Computed values

Li2FeAlO4 (Pmn2_1), neutral vacant Li site, supercell of 32 atoms / HSE06 / calculated widest gap near the Fermi level: 2.692 eV / calculated gap between filled and empty levels: 0.337 eV / net spin moment of the cell: 19 μB / largest spin moment on one atom: 4.117 μB
Ta3W4Cr (P4/mmm), (110) surface, 8.9 Å film / PBEsol (remark: doubtful) / density of states within about 0.2 eV of the Fermi level: 0.741 states/eV per atom
monoclinic Sr2SiO4, substitutional Ga impurity at the Si site, 1/4 substitution / PBEsol / net spin moment of the cell: 1 μB / largest spin moment on one atom: 0.424 μB
NiCu (C2/m), (001)-oriented surface, 12.7 Å thick film / r2SCAN / magnetic moment: 0.25 μB per atom
Ba4Mg5Y (P4/mmm) / PBEsol (remark: without LO-TO splitting) / highest zone-center phonon: 189 cm⁻¹
MgLa2Y (C2/m), (100) surface, 5.2 Å film / PBEsol / calculated band gap: 0.00 eV
RuRhCoAl3 (P3m1) / r²SCAN+rVV10 / density of states within about 0.4 eV of the Fermi level: 0.247 states/eV per atom
Pb6Se5Te (Pmmm), neutral Te on the Se site (site 3 of 3), 24-atom supercell, elemental reference states / r2SCAN / formation energy: 0.37 eV
fluorite-type PtSn2 (Fm-3m), Lu substituting for Pt, 1 in 8 / PBEsol / substitution energy: 1.83 eV
Na2AgTlF6 (R3), neutral Tl self-interstitial, supercell of 30 atoms / r2SCAN / largest shift of a host atom: 1.944 Å
HfNb2B4 (Immm), (010)-oriented surface, 8.3 Å thick film / HSEsol / calculated band gap: 0.00 eV
MgY2 (P4/mmm), Ca substituting for Y (13-fold site), 1 in 16 / r2SCAN / lattice constant a: 3.741 Å / lattice constant c: 12.88 Å / mean distance from the doped site to its 13 nearest neighbours: 3.626 Å / change in volume per atom: 0.883 %
SrPd2In (P6_3/mmc) / HSE06 / density of states within about 0.2 eV of the Fermi level: 0.413 states/eV per atom
Mg2YIn3 (Cmmm), (100) surface, 6.8 Å film / PBEsol / surface energy: 0.91 J/m²
AgBi3O4Br2 (Amm2), substitutional Ge impurity at the Bi site (site 2 of 3), 1/9 substitution / PBE0-1/3 / calculated widest gap near the Fermi level: 3.075 eV / calculated gap between filled and empty levels: 3.075 eV / net spin moment of the cell: 1 μB / largest spin moment on one atom: 0.370 μB
U2Ir2Sn (P4/mbm), (100)-oriented surface, 7.6 Å thick film / PBEsol / density of states within about 0.2 eV of the Fermi level: 2.222 states/eV per atom / spin polarisation near the Fermi level: 64.51 % / largest spin moment on one atom: 1.801 μB
InAl3P2As2 (P1), neutral P on the Al site (site 3 of 3), supercell of 32 atoms / LDA / calculated widest gap near the Fermi level: 0.404 eV / calculated gap between filled and empty levels: 0.404 eV
ZnAs2F12 (P-1), substitutional Br impurity at the F site (site 6 of 6), 1/36 substitution / rVV10 / substitution energy: 2.42 eV
HfZrS3Se (C2/m), sheet, 3 layers / r²SCAN+D3(BJ) / ionization energy: 6.37 eV
La8Al2Ge (C2/m), (100)-oriented surface, 8.8 Å thick film / HSE06 / density of states within about 0.2 eV of the Fermi level: 0.771 states/eV per atom
Ca2NCl (P6_3/mmc), neutral vacant N site, 32-atom supercell, elemental reference states / r2SCAN / formation energy: 4.48 eV
InSb2S4F (C2/m) / rev-vdW-DF2 / calculated band gap: 1.13 eV
Cu2SnCl6, substitutional Pd impurity at the Cu site in a sheet, 1/8 substitution / HSE06 / calculated gap between filled and empty levels: 1.639 eV / net spin moment of the cell: 1 μB / largest spin moment on one atom: 0.843 μB
Ca3PdGa3Ge2 (P-62m), (10-10)-oriented surface, 6.0 Å thick film / MS-PBEl / work function: 3.20 eV
CaCdPb (P-62m), (10-10)-oriented surface, 20.0 Å thick film / PBEsol / work function: 3.23 eV
MnNiSe2O8 (P-3m1), neutral vacant Se site, supercell of 36 atoms / SCAN+rVV10 (remark: not the ground state; doubtful) / net spin moment of the cell: 15 μB / largest spin moment on one atom: 3.702 μB
Ag2In2S3Te (C2), substitutional As impurity at the S site (site 2 of 2), 1/12 substitution / PBEsol / substitution energy: 1.45 eV
In3GaS4Te2 (Cm), substitutional As impurity at the S site (site 4 of 4), 1/12 substitution / r2SCAN / substitution energy: 1.63 eV
alpha-RuP4 (P21/c), Ge substituting for P (next to 3 P and 1 Ru), 1 in 24 / r2SCAN / lattice constant a: 4.703 Å / lattice constant b: 4.704 Å / lattice constant c: 7.161 Å / mean distance from the doped site to its 4 nearest neighbours: 2.360 Å / change in volume per atom: 0.841 %
Pt4Ni (I4/m) / r2SCAN / volume: 14.6 Å³ per atom
AgAl3As2Se2 (P-4m2), S substituting for As, 1 in 8 / AM05 / calculated widest gap near the Fermi level: 0.893 eV / calculated gap between filled and empty levels: 0.000 eV
Ni2SnTe2 (P6_3/mmc), atomically thin sheet, 1L nanosheet / r²SCAN+D3(BJ) / density of states within about 0.2 eV of the Fermi level: 0.500 states/eV per atom